orthorhombic NbSc2SrO6 (Pmc2_1, no. 26); MACE-MPA-0 (machine-learned potential); bulk elastic modulus 151 GPa
Mg2SSe (P3m1), -1% uniaxial strain along [0001]; DFT (PBEsol); cell length a 4.133 Å; cell parameter along the c axis 6.540 Å; mass per unit volume 2.740 g/cm^3; mean nearest-neighbour distance 2.474 Å; shortest S–neighbor distance in the first coordination shell 2.443 Å; distance from S to its farthest first-shell neighbor 2.476 Å
trigonal GaIn3Se3S (P3m1, no. 156); DFT-LDA; single-crystal elastic constant C13 12.94 GPa; single-crystal elastic constant C33 37.40 GPa; single-crystal elastic constant C44 8.37 GPa; VRH Poisson's ratio 0.277
rutile iridium dioxide, under uniaxial strain of +2% in the [001] direction, other dimensions fixed; MACE-MPA-0 (machine-learned potential); E_strain 6.319 meV/atom; σ_uniaxial (tensile > 0) 8.909 GPa
monoclinic InBAlN3 (P2_1, no. 4), uniaxial [010] strain of -3.6%; DFT (PBEsol); theoretical E_g 2.22 eV
CoCu (R-3m), at 12 GPa; DFT (PBE); cell length a 2.451 Å; cell parameter along the c axis 12.40 Å; mass per unit volume 9.459 g/cm^3; mean nearest-neighbour distance 2.451 Å; average distance from the Cu site to its 12 nearest neighbors 2.478 Å
orthorhombic Ni3FeMn2 (Pmmm, no. 47), uniaxial [100] strain of -3%; DFT (PBE); net magnetic moment μ 0.98 μB per atom
Hf3NbO8 (P-4m2), -1.6% biaxial strain in the (110) plane; DFT (r2SCAN) (remark: doubtful: the average over energy may be far from the value at the Fermi level itself, and can even change the other way); N(E) within ~0.4 eV of E_F 0.257 states/eV per atom
tetragonal HfTiO4 (hafnium titanate) (I4_1/a, no. 88); SevenNet-0 (machine-learned potential); total energy with respect to the P-4m2 structure -108.1 meV/atom
cubic TiSnSr2O6 (Fm-3m, no. 225), under an applied pressure of 5 GPa; DFT (PBE) (remark: doubtful); effective mass of electrons 3.19 mₑ
TlInNP (R3m); DFT (PBEsol); cell volume per atom 20.9 Å³ per atom
Bi4Te3SSe2 (Pm), -3% uniaxial strain along [001], other dimensions held; GFN1-xTB (tight binding); E_strain 5.402 meV/atom; σ_uniaxial (tensile > 0) -2.375 GPa